Computed values

Within harmonic transition-state theory on rev-vdW-DF2, Ir(CH$_{2}$CCH$_{2}$)(CO)$_{3}$* → Ir(CO)$_{3}$* + CH$_{2}$CCH$_{2}$* on CH$_{3}$C-precovered Ir(111) (6.2 CH$_{3}$C/nm²) (simulation cell of 1.61 nm² in the surface plane) (remark: this method missed its lab check on clean surfaces' barriers) is found to have a common logarithm of the rate constant of the back reaction in s⁻¹ per site, at 300 °C and unit coverages of 4.4. The ligand transfer F* + TiCl4 → Cl* + TiFCl3, which hands Cl to the added Zn atom (originally bonded to 5 F) on ZnF2(110) with one added ZnF2 unit (1.65 nm² cell) was studied in ωB97M-V//r2SCAN+rVV10 (remark: not checked against measurements), where its relative energy of the most stable bound configuration found, referenced to the separated reactants equals -1.88 eV. A Hf atom (bonded to 2 F at 1.92 to 2.14 Å and 4 O at 1.95 to 2.25 Å; bonded to the added F; 0.9 Å into the orthorhombic Hf0.5Zr0.5O2 from the interface) at an O vacancy with added 2 F (charge 0; at the interface) in a stack of interface model of orthorhombic Hf$_{0.5}$Zr$_{0.5}$O$_{2}$(100) on a-SiO$_{2}$ was studied in HSE06 ΔSCF (remark: atoms' shifts narrowly missed their lab check; one small model of the interface; the alloy is an ordered stand-in; the frozen core made Hf's shifts 21% too large in test molecules), where its Hf 4f CLS referenced to the mean line inside the orthorhombic Hf$_{0.5}$Zr$_{0.5}$O$_{2}$ without the defect equals -0.15 eV. An In atom (bonded to 6 O; 3.82 Å from the defect) at an O vacancy (charge 0; the missing O was bonded to 1 In and 2 Zn; nearest metals Zn at 1.6 Å, Zn at 1.6 Å, In at 1.8 Å, In at 3.1 Å and In at 3.6 Å) in amorphous In-Zn oxide (In:Zn = 5:1) was studied in LAK on r2SCAN geometries (remark: such values missed their lab check, which had only other elements; a learned potential made the glass), where its ¹¹⁵In quadrupolar coupling constant C_Q equals -229 MHz. Within HSE06 on r2SCAN geometries, an O atom (bonded to 3 Ga at 1.83 to 1.95 Å) (the 2nd highest in coupling of 3 such) in a-InGaO (In:Ga = 1:5) (defect-free, melt-quenched sample 7) (remark: such values missed their lab check; a learned potential made the glass) is found to have a ¹⁷O quadrupolar coupling constant C_Q of 5.84 MHz. Within BEEF-vdW on rev-vdW-DF2 geometries, an ordered monolayer of the amine C10H6F17N (R-NH2 → RNH2*, R = 1H,1H,2H,2H-perfluorodecyl) on uncoated θ-TaN(0001) whose outermost layer is Ta (3.36 molecules/nm², 1 per cell) (remark: not checked against measurements) is found to have a work function of the unfunctionalized surface of 5.26 eV. A manganese-for-gallium substitution (Mn$_{Ga}$) in β-gallium oxide (C2/m, #12) (defect density 1e20 cm⁻³, oct. Ga site, charge state 0, 2S = 4) was studied in r2SCAN + T-matrix and Boltzmann transport (remark: this method missed its lab check; leaves out scattering by the defect's spin or reorientation), where its average phonon-defect scattering rate at 1.5 THz due to the mass difference only equals 0.019 ns⁻¹, its average phonon-defect scattering rate at 2 THz due to the mass difference only equals 0.069 ns⁻¹, its average phonon-defect scattering rate at 3 THz due to the mass difference only equals 0.34 ns⁻¹, its average phonon-defect scattering rate at 4 THz due to the mass difference only equals 2.7 ns⁻¹ and its average phonon-defect scattering rate at 6 THz due to the mass difference only equals 5.3 ns⁻¹. An In atom (bonded to 5 O; to 6 O without the defect; 2.29 Å from the defect) at an O vacancy (charge 0; the missing O was bonded to 2 In and 2 Zn; nearest metals Zn at 1.7 Å, In at 1.9 Å, In at 2.3 Å, Zn at 2.3 Å and Zn at 2.9 Å) in a-InZnO (In:Zn = 1:5) was studied in r2SCAN (remark: such values missed their lab check, which had only other elements; a learned potential made the glass; it may ionize in a larger cell), where its ¹¹⁵In quadrupolar coupling constant C_Q equals 145 MHz and its η$_{Q}$ equals 0.84. A platinum-for-gallium substitution (Pt$_{Ga}$) in GaP (gallium phosphide) (ground-state configuration in each charge state) was studied in DD-r2SCAN (remark: the spin is unsure; not checked against measurements), where its (0/-1) level relative to the valence band maximum equals 1.03 eV, its pressure coefficient of ε(0/-1) − E$_{V}$ equals -11 meV/GPa and its pressure dependence of the (0/-1) level depth below E$_{C}$, d(E$_{C}$ − E$_{T}$)/dP equals -7 meV/GPa. Within PBEsol ΔSCF on r2SCAN+rVV10 geometries, a Hf atom (bonded to 4 Cl, and to O and F of the surface) of intact adsorbed HfCl4 on wurtzite ZnO(10$\bar{1}$0) face after fluorination to 11.9 F atoms per nm² (surface coverage 0.75 nm⁻²) (remark: its lab check passed, but had no case like this; the surface is metastable, as it has a lower form; its calibration, in a metal, may not carry over; at best metastable, as a reacted form is lower; a bond of the surface opens; less sure for a transition metal in a compound) is found to have an E$_{B}$(Hf 4f7/2) (adsorbate-free surface E$_{vac}$ = 0, calibrated to one experimental line) of 23.48 eV. The reaction SiH2Cl2(g) + H* → SiH2Cl* + HCl(g) (exchange with a surface group; the molecule's Cl atom bonds to the surface group's H atom, and the rest of the molecule stays on the surface) at a surface N adatom on GaN(0001)-2×2, N adatom structure, H-covered (1.05 nm² slab cell) was studied in r2SCAN+rVV10 (remark: not checked against measurements; a higher saddle may lie on the way; the saddle covers only a later part of the step; the saddle may be that of another motion), where its E$_{a}$ from the start of the path equals 2.48 eV, its TS energy vs. separated reactants equals -0.52 eV and its overall barrier height, largest energy difference between any state and a later, higher one, counting desorption equals 2.90 eV. Within r2SCAN, an O atom (bonded to 3 Ga; 2.85 Å from the defect) at an O vacancy (charge 0; the missing O was bonded to 3 Ga; nearest metals Ga at 1.5 Å, Ga at 1.7 Å, Ga at 2.9 Å, Ga at 3.0 Å and Zn at 3.5 Å) in a-GaZnO (Ga:Zn = 5:1) (remark: not checked against measurements; a learned potential made the glass; with the core hole its sign may differ) is found to have an initial-state O 1s core-level binding energy shift relative to the O average in the defect-free film of -0.46 eV and an initial-state O 1s core-level shift (CLS) from the same atom's binding energy in the pristine structure of -0.12 eV. the reaction Ti(N(CH3)2)3Cp(NH)* → Ti(HN(CH3)2)(N(CH3)2)2CpN* on N/Ti-terminated TiN(100) was studied in harmonic transition-state theory on RPBE//rev-vdW-DF2 (remark: only an estimate, as no saddle converged; further bonds break past the saddle), where its log10(k$_{1}$/s⁻¹), forward step, T = 200 °C equals 5.4, its log10(k$_{1}$/s⁻¹), forward step, T = 300 °C equals 6.9, its log10(k$_{1}$/s⁻¹), forward step, T = 400 °C equals 7.9 and its log10 k$_{r}$ (s⁻¹) for the reverse reaction at 300 °C equals -1.8. Within PBEsol on r2SCAN+rVV10 geometries, a short-circuited Ru(0001)/Hf$_{0.5}$Zr$_{0.5}$O$_{2}$(111)/Ru(0001) capacitor with a polar Pca2_1 film (6 cation planes thick, ordered alloy, hcp Ru strained to fit the film, abrupt single-domain model, polarization counted from cubic fluorite, with Mo in place of all the outermost cations and 1 O added for each outermost cation at its top interface) (remark: not checked against measurements; rough, as the potential in the film isn't linear; such voltages were far off in lab checks, mostly with the wrong sign) is found to have a built-in bias from the top-minus-bottom electron barrier difference at zero electric displacement of 0.33 V. Within r2SCAN+rVV10 on rescaled PBEsol geometries, the [010]-oriented step edge on the (100) face of Pt (platinum) (Fm$\bar{3}$m, #225) (not reconstructed, height of one monolayer) (remark: this method missed its lab check) is found to have a step formation energy β per unit length extrapolated to infinite terrace width from 5.9–13.7 Å wide terraces of 51.4 meV/Å. Within HSE06, an O vacancy with added N near the interface of amorphous SiO2 on amorphous InGaZnO4 (2.2 Å into the amorphous InGaZnO4 from interface 2) (remark: one site in one model) is found to have a net spin magnetic moment in charge state +2 of 1 Bohr magnetons, a shortest interatomic distance from the N atom to a bonded neighbour, O, charge state +2 of 1.343 Å, an intrinsic atomic orbital (IAO) partial charge of N in charge state +2 of -0.44 e and a Hirshfeld spin population of the most spin-polarized atom, N, charge state +2 of 0.65 Bohr magnetons.